DFT results

Crystal, System, Functional, Remark, Result
cyclo[CH(O)CH2CHCHCHCHCH2CH]* + O* → cyclo[C(O)CH2CHCHCHCHCH2CH]* + OH* on Cu(111), -, RPBE//rev-vdW-DF2, not checked against measurements, reaction energy (each species adsorbed separately) -0.88 eV
reaction Cu(cod)* → Cu(cyclo[CCH2CH2CHCHCH2CH2CH])* + H* on Al-terminated θ-CuAl2(001), "cod: 1,5-cyclooctadiene", optB88-vdW//rev-vdW-DF2, this method puts whole depositions too far uphill; the surface itself rearranges, reaction energy (each species adsorbed separately) 0.23 eV
the reaction SiHI* → SiI* + H* on Si-terminated hexagonal MoSi2(10-11), -, optB88-vdW//rev-vdW-DF2, not checked against measurements; the surface itself rearranges, reaction energy (each species adsorbed separately) -0.34 eV
SiClN(C(CH3)(NCH(CH3)2))(CH(CH3)2)* dissociation on Si-terminated NiSi2(111) (forming SiN(C(CH3)(NCH(CH3)2))(CH(CH3)2)* + Cl*), -, RPBE//rev-vdW-DF2, not checked against measurements, reaction energy (each species adsorbed separately) -0.43 eV
"a-SiCN:H (21 at.% H, Si46N32C26H28)", "reaction Si-C + HF → Si-F + H-C of one molecule with one Si-C bond, mean over 3 typical bonds", r2SCAN on r2SCAN+rVV10 geometries, the same calculation in r2SCAN+rVV10 missed its lab check on reaction energies; the glass is a bond-switching model; this glass's gap and easiest reactions may be those of defects; many such bonds gave no path, "reaction energy (from the free gas and the empty glass, negative if favourable) 0.22 eV"
the reaction CCHCHO* → CCHCO* + H* on Ru(0001), -, optB88-vdW//rev-vdW-DF2, not checked against measurements, reaction energy (each species adsorbed separately) -0.04 eV
RhCl(PF3)2* + AlCl2* -> Rh(PF3)2* + AlCl3* on Al/Rh-terminated RhAl (110), -, r2SCAN+rVV10//rev-vdW-DF2, this method puts whole depositions too far uphill, reaction energy (each species adsorbed separately) -0.74 eV
H-terminated Si(111) (one H per surface Si atom), "etch step (*Si)Si(OH)3 → *Si(OH) + Si(OH)2(g) (Si(OH)2 leaving), 1.15 nm² cell", rev-vdW-DF2//r2SCAN+rVV10, r2SCAN+rVV10 missed its lab check on desorption, reaction energy (to the separated products) 1.98 eV
reaction RhCl(CO)2* + Al* → Rh(CO)2* + AlCl* on the Rh(211) surface, -, r2SCAN+rVV10//rev-vdW-DF2, this method puts whole depositions too far uphill; the slab's lower magnetic state isn't used, reaction energy (each species adsorbed separately) -0.49 eV
amorphous Zr2Al2O7, "reaction Zr-O + H2O → Zr-OH + H-O of one molecule with one Zr-O bond, at one 1.97 Å bond picked for a low product, with the attacked Zr bonded to 6 O, and the leaving O to 3 Zr at angles of 104° and 146° to the bond", r2SCAN+rVV10, this method missed its lab check on reaction energies; a learned potential made the glass; other bonds change too; the search is unsure in glasses with a metal; the molecule splits at another bond first; the attacked bond doesn't fully break, "reaction energy (from the free gas and the empty glass, negative if favourable) -1.00 eV"
TiN(111) with θ(O) = 1 at the next N sites and θ(H) = 1/3 on top of the O, "reaction Mo(CO)6 → Mo(CO)5* + CO, 0.93 nm² cell", r2SCAN+rVV10, not checked against measurements, reaction energy (from the separated reactants to the adsorbed products) -0.03 eV; reaction energy (from the separated reactants to the separated products) 0.31 eV; desorption energy of the gaseous product 0.34 eV
Al(CH3)2* + MoOCl3* → Al(CH3)2Cl* + MoOCl2* on Mo(110), -, RPBE//rev-vdW-DF2, this method puts whole depositions too far uphill, reaction energy (each species adsorbed separately) -0.04 eV